Calculated properties

compound & system & method & remark & vibrational frequency of Br in the fixed host (lowest of three modes) [cm⁻¹] & vibrational frequency of Br in the fixed host (middle of three modes) [cm⁻¹] & vibrational frequency of Br in the fixed host (highest of three modes) [cm⁻¹] \\
\hline
additional Br atom in a-Ta$_{2}$N & in one cell, at the most stable site, with nearby atoms Ta 2.50, Ta 2.74, Ta 2.75, N 2.87, N 2.87, Ta 2.90, Ta 2.91, Ta 2.92 Å away & r2SCAN & a most stable site has a host atom moved to another place, and a lower one may have been missed; a learned potential made the glass & 125 & 166 & 238 \\